## 4H-SiC, Be replacing Si next to Ge replacing Si, 4H polytype, charge -1, spin 1/2, on the hexagonal site of Si and the hexagonal site of Si, about C1 symmetry, nucleus: C with 1 Be at 1.83 Å, 2 Si at 1.84 Å and 1 Ge at 1.94 Å, 3.11 Å from the atom with the most spin
DFT-HSE06 results
¹³C hyperfine tensor eigenvalue with the smallest absolute value: 13.6 MHz
middle principal component of the carbon-13 HFC tensor (ordered by magnitude): 13.8 MHz
¹³C hyperfine tensor eigenvalue with the largest absolute value: 39.5 MHz
core contribution to A_iso(¹³C): -9.35 MHz

## cubic diamond (C), substitutional Zn dopant, charge 0, spin 1, about C2v symmetry, nucleus: C with 4 C at 1.49 to 1.56 Å, 1.49 Å from the atom with the most spin, mean of 4 alike
DFT-HSE06 results
¹³C hyperfine tensor eigenvalue with the smallest absolute value: -5.53 MHz
middle principal component of the carbon-13 HFC tensor (ordered by magnitude): -8.52 MHz
¹³C hyperfine tensor eigenvalue with the largest absolute value: -9.36 MHz
core contribution to A_iso(¹³C): 0.06 MHz